We ran r2SCAN on germanium monotelluride (GeTe) (space group R3m) (polar rhombohedral, tensile loading along [2-1-10] with the other five stress components relaxed) and found that its ΔV/V_0 at 1% tensile strain is 0.3 % and its ΔV/V_0 at 2.5% tensile strain is 0.9 %.

We ran rev-vdW-DF2 on HCOO adsorbed on Ir(100) (lateral cell area: 1.19 nm²) and found that its average formation energy per adsorbate at a coverage of 8.4 nm⁻², relative to gas-phase H2O, CH4 and H2 is 1.42 eV and its average formation energy per adsorbate at a coverage of 10.1 nm⁻², relative to gas-phase H2O, CH4 and H2 is 1.92 eV.

When a Zn atom (neighbours O at 1.92, 1.93, 1.97 and 1.99 Å; nearest metal Zn at 2.90 Å; 2.46 Å from the defect) at interstitial H (charge +1; as a hydroxyl; nearest metals Zn at 2.4 Å, Zn at 2.5 Å, Zn at 2.5 Å, Zn at 2.7 Å and In at 3.2 Å) in amorphous In-Ga-Zn-O (In:Ga:Zn = 1:1:4) is calculated with HSE06 on r2SCAN geometries (remark: such values missed their lab check; a learned potential made the glass), the electric quadrupole interaction constant C_Q(⁶⁷Zn) is 15.3 MHz and the EFG asymmetry parameter η is 0.83.

When In-As bond breaking by HF2⁻(aq) in InAs modeled as an In(OH)2(H2O)-AsH2 cluster (1 M etchant, 3 more waters treated explicitly, bond from the metal to the incoming group forms first) is calculated with LC-ωPBE-D3(BJ)/SMD//B3LYP-D4 (remark: this method missed its lab check; the vibrations don't confirm a saddle; includes the metal's uptake of water; the metal may hold too few waters), the ΔG(TS4) vs. separated reactants (In–As cleavage, 25 °C) is 17.4 kJ/mol.

When an In atom (bonded to 6 O at 2.09 to 2.35 Å) in amorphous In-Ga-Zn oxide (In:Ga:Zn = 3:1:1) (defect-free, quenched sample 7) is calculated with LAK on r2SCAN geometries (remark: such values missed their lab check, which had only other elements; a learned potential made the glass; the sign means little, as η is near 1), the nuclear quadrupole interaction constant C_Q(¹¹⁵In) is 122 MHz.

When Ru(CO)4* dissociation into Ru(CO)3* and CO* on H-precovered Ru(0001) (9.8 H/nm²) (lateral cell area: 1.02 nm²) is calculated with RPBE//rev-vdW-DF2 (remark: a ligand is bound by another atom than usual; it may split as it lands), the intrinsic activation energy of the surface step, from the adsorbed reactant is 0.06 eV.

We ran r2SCAN+rVV10 on the reaction La-O + H2 → La-H + H-O of one molecule with one La-O bond in vitreous LaAlO3 (one representative site: d(La–O) = 2.5 Å, attacked La neighbors 8 O, leaving O neighbors 1 Al + 3 La, ∠La–O–X = 92°, 98°, 104° from this bond) (remark: this method missed its lab check on reaction energies; a learned potential made the glass; other bonds change too; the search is unsure in glasses with a metal; includes a lasting rearrangement of the glass) and found that its Δ_rE relative to the infinitely separated molecule and glass, negative if exoergic is 1.61 eV.

We ran r2SCAN-D4//ωB97X-D3(BJ) on the reactant adduct of the vapor-phase abstraction step W(CH3)6 + O → W(CH2)(CH3)5 + OH (S = 1) (remark: not checked against measurements) and found that its relative enthalpy at 298 K (vs. separated reactants) is -7.6 kJ/mol.